Simulation summary

When neutral boron at an interstitial site in monoclinic Cu₂H (C2/m) (36-atom cell) is calculated with DFT (LDA), the density of states within about 0.4 eV of the Fermi level is 0.169 states/eV per atom.